Calculated properties

Calculations on AgLaSe2 (P2_1/c, No. 14) with r2SCAN yield a density-of-states mass of the electrons of 0.40 mₑ, an electron mass in the lightest direction of 0.28 mₑ, an electron mass in the heaviest direction of 0.82 mₑ, an electrons' distance to the next band at their edge of 0.96 eV, a density-of-states mass of the holes of 0.68 mₑ and a hole mass in the lightest direction of 0.22 mₑ. Calculations on CuHS (P21) with r2SCAN+D4 yield a density-of-states mass of the electrons of 0.92 mₑ, an electrons' least distance to the next band, among the states near their edge of 0.00 eV, an electron mass in the lightest direction of 0.32 mₑ, an electron mass in the heaviest direction of 0.75 mₑ, an electrons' distance to the next band at their edge of 0.41 eV and a density-of-states mass of the holes of 1.88 mₑ.